First-principles data

Within HSE06//r2SCAN+rVV10, AlN(0001), with OH on three in four of the top Al atoms and H2O on the rest, after adsorbing 1.0 HCl per nm² (1.00 nm² cell) (remark: a rebuilt layer, which a real surface needn't reach; the polar slab has an unscreened field; the starting surface has a lower form) is found to have a shift of the vacuum level from the unmodified surface, relative to the potential deep in the slab of 0.81 eV.